Simulation summary

* ReSTe (I-4m2, no. 119), ruthenium substitutional on rhenium (Ru_Re), sublattice concentration 1/8: r2SCAN+rVV10 net magnetic moment of the simulation cell (spin only) 1 Bohr magnetons, maximum local spin moment 0.279 Bohr magnetons
* In2GaAs3 (P21, no. 4), neutral arsenic self-interstitial (As_i), 24-site supercell: r2SCAN net magnetic moment of the simulation cell (spin only) 0.925 Bohr magnetons, maximum local spin moment 0.176 Bohr magnetons
* Mg3Cd5Te8 (Pm), neutral Mg vacancy (site 1 of 3), 32-atom cell: r2SCAN net magnetic moment of the simulation cell (spin only) 2 Bohr magnetons, maximum local spin moment 0.344 Bohr magnetons
* ScNiNO (Pmmm, no. 47), neutral scandium vacancy defect (Vac_Sc), 32-site supercell: r2SCAN (remark: doubtful) net magnetic moment of the simulation cell (spin only) 0.002 Bohr magnetons, maximum local spin moment 1.515 Bohr magnetons
* Ga7As3Sb4 (Cm, no. 8), neutral antimony antisite on the gallium site (Sb_Ga) (site 4 of 7), 42-site supercell: LDA (remark: doubtful) net magnetic moment of the simulation cell (spin only) 0.151 Bohr magnetons, maximum local spin moment 0.041 Bohr magnetons
* ScMnAsO (P4/nmm, no. 129), neutral manganese vacancy defect (Vac_Mn), 32-site supercell: LDA (remark: doubtful) net magnetic moment of the simulation cell (spin only) 21.86 Bohr magnetons
* ZrS3 (P21/m, no. 11), silver substitutional on zirconium (Ag_Zr), 12.5% Ag doping: r2SCAN+D3(BJ) net magnetic moment of the simulation cell (spin only) 1 Bohr magnetons, maximum local spin moment 0.172 Bohr magnetons
* Mg2Zn4S5Se (Cm, no. 8), neutral magnesium vacancy defect (Vac_Mg) (site 1 of 2), 36-site supercell: HISS (remark: doubtful) net magnetic moment of the simulation cell (spin only) 2 Bohr magnetons
* Cs2HgI4 (P21, no. 4), selenium substitutional on iodine (Se_I) (site 3 of 4), sublattice concentration 1/16: PBEsol net magnetic moment of the simulation cell (spin only) 1 Bohr magnetons, maximum local spin moment 0.422 Bohr magnetons
* K2CaSnO4 (P2/m, no. 10), neutral calcium antisite on the tin site (Ca_Sn), 32-site supercell: r2SCAN net magnetic moment of the simulation cell (spin only) 2 Bohr magnetons, maximum local spin moment 0.495 Bohr magnetons
* YSc4InN6 (Pm, no. 6), carbon substitutional on nitrogen (C_N) (next to 1 In, 3 Sc and 2 Y), sublattice concentration 1/12: PBEsol (remark: doubtful) net magnetic moment of the simulation cell (spin only) 0.210 Bohr magnetons, maximum local spin moment 0.071 Bohr magnetons
* tausonite (SrTiO3), indium substitutional on strontium (In_Sr), sublattice concentration 1/8: PBEsol+U net magnetic moment of the simulation cell (spin only) 0.998 Bohr magnetons, maximum local spin moment 0.440 Bohr magnetons
* Mg3MoO6 (R3, no. 146), neutral magnesium antisite on the molybdenum site (Mg_Mo), 70-site supercell: optB88-vdW net magnetic moment of the simulation cell (spin only) 4 Bohr magnetons, maximum local spin moment 0.424 Bohr magnetons
* CdZn7S6Se2 (Cm, no. 8), arsenic substitutional on sulfur (As_S) (site 1 of 6), sublattice concentration 1/12: r2SCAN+D4 (remark: doubtful) net magnetic moment of the simulation cell (spin only) 0.333 Bohr magnetons, maximum local spin moment 0.109 Bohr magnetons
* GaAl4B3N8 (Cm), neutral Al vacancy (site 1 of 4), 32-atom cell: r2SCAN+D4 (remark: doubtful: the cell, or its vacuum, may be too small for this result) net magnetic moment of the simulation cell (spin only) 1 Bohr magnetons, maximum local spin moment 0.560 Bohr magnetons
* PbSnRu2O6 (R3, no. 146), neutral ruthenium vacancy defect (Vac_Ru) (site 2 of 2), 30-site supercell: HSE06 (remark: doubtful) net magnetic moment of the simulation cell (spin only) 4.873 Bohr magnetons, maximum local spin moment 1.452 Bohr magnetons